Simulation summary

[DFT-r2SCAN] (10-11)-oriented rhombohedral Ra3Sb2O8 surface [R-3m, No. 166]: surface energy σ = 0.61 J m⁻²
[DFT-r2SCAN] (20-21)-oriented hexagonal La3CuSiS7 surface [P6_3, No. 173]: surface energy σ = 0.74 J m⁻²
[DFT-r2SCAN] (1 3 2)-oriented orthorhombic Mg2TiIr3 surface [Cmmm, No. 65]: surface energy σ = 2.28 J m⁻²
[DFT-r2SCAN] (0 0 1)-oriented orthorhombic La3Ni3Ga surface [Cmcm, No. 63], spin-paired calculation: surface energy σ = 0.90 J m⁻²
[DFT-r2SCAN] (0 1 1)-oriented orthorhombic PaSbO5 surface [Cmce, No. 64]: surface energy σ = 1.00 J m⁻²
[DFT-r2SCAN] (01-15)-oriented α-strontium phosphate surface: surface energy σ = 0.79 J m⁻²
[r2SCAN+rVV10] MgZn2Te3 [Imm2], (310) surface: surface energy σ = 0.55 J m⁻²
[r2SCAN+rVV10] CsYCdSe3 [Cmcm], (010) surface: surface energy σ = 0.32 J m⁻²
[DFT-r2SCAN] (1 0 -1)-oriented triclinic Co8RuGe8Te7 surface [P1, No. 1] (remark: may be polar): surface energy σ = 0.82 J m⁻²
[RPBE] Pt5ZnAl2 [Cmmm], (311) surface: surface energy σ = 1.52 J m⁻²
[r2SCAN+rVV10] (2 1 0)-oriented A15 niobium-tin surface [Pm-3n, No. 223]: surface energy σ = 2.30 J m⁻²
[r2SCAN+rVV10] (1 0 -1)-oriented monoclinic Cu2ZnSnTeSe3 surface [Cm, No. 8]: surface energy σ = 0.53 J m⁻²
[DFT-r2SCAN] (1 1 0)-oriented tetragonal Ni2CuIn surface [I4/mmm, No. 139], spin-paired calculation: surface energy σ = 1.69 J m⁻²
[r2SCAN+rVV10] (1 0 1)-oriented tetragonal Cu2AlBS4 surface [I-4, No. 82]: surface energy σ = 0.66 J m⁻²
[DFT-r2SCAN] (21-31)-oriented rhombohedral MnCo3Si4 surface [R3, No. 146]: surface energy σ = 2.18 J m⁻²
[DFT-PBEsol] (1 0 0)-oriented FeSi-type rhenium monosilicide surface: surface energy σ = 2.73 J m⁻²
[DFT-r2SCAN] (3 1 0)-oriented cubic potassium hexaboride surface [Pm-3m, No. 221]: surface energy σ = 1.57 J m⁻²
[r2SCAN+rVV10] (1 0 0)-oriented orthorhombic Sc2Al3 surface [Fdd2, No. 43]: surface energy σ = 1.56 J m⁻²
[DFT-r2SCAN] (10-11)-oriented hexagonal HfMoP surface [P-62m, No. 189]: surface energy σ = 2.65 J m⁻²
[DFT-r2SCAN] (2 1 1)-oriented cubic Mg4Ag3Al surface [Im-3m, No. 229]: surface energy σ = 0.99 J m⁻²
[r2SCAN+rVV10] Zn2InPN4 [Pmn21], (230) surface: surface energy σ = 1.68 J m⁻²
[DFT-r2SCAN] Pb15Tm8ZnSb8O48 [P1], (1-10) surface: surface energy σ = 0.83 J m⁻²
[DFT-r2SCAN] AuScO2 [P63/mmc], (10-10) surface: surface energy σ = 0.86 J m⁻²
[DFT-r2SCAN] (0 1 0)-oriented monoclinic CuCd2AlS4 surface [Cm, No. 8]: surface energy σ = 0.37 J m⁻²
[DFT-r2SCAN] (1 0 -4)-oriented monoclinic AgMgGaSe3 surface [P2_1, No. 4]: surface energy σ = 0.39 J m⁻²
[r2SCAN+rVV10] (0 1 0)-oriented monoclinic Ag2CdSiTeSe3 surface [Cm, No. 8]: surface energy σ = 0.52 J m⁻²
[r2SCAN+rVV10] MoSe7F48 [R-3], (10-17) surface: surface energy σ = 0.11 J m⁻²
[r2SCAN+rVV10] (1 1 0)-oriented half-Heusler titanium nickel tin surface, spin-paired calculation: surface energy σ = 2.27 J m⁻²
[r2SCAN+rVV10] PaZr2 [Cmcm], (100) surface: surface energy σ = 2.09 J m⁻²
[DFT-r2SCAN] (01-12)-oriented rhombohedral PbSn15S32 surface [R-3m, No. 166]: surface energy σ = 0.37 J m⁻²
[DFT-r2SCAN] (1 0 1)-oriented triclinic rubidium pyroselenite surface [P1, No. 1]: surface energy σ = 0.26 J m⁻²
[DFT-r2SCAN] (0 1 -2)-oriented triclinic BiGa31O48 surface [P1, No. 1]: surface energy σ = 1.23 J m⁻²